Simulation summary

monoclinic Mg2CuGeO4 (Cm, monoclinic), ε = +1.5% along [001], all other strain components zero by rev-vdW-DF2 → density of states within about 0.2 eV of the Fermi level 0.339 states/eV per atom, energy relative to the unstrained cell 0.755 meV/atom, uniaxial stress, positive in tension 1.860 GPa
Sc2InGaO6 (P1), P1 order with 57% unlike pairs by vdW-DF-cx (remark: doubtful: it includes the strain energy of another functional's geometry) → formation energy -2.72 eV/atom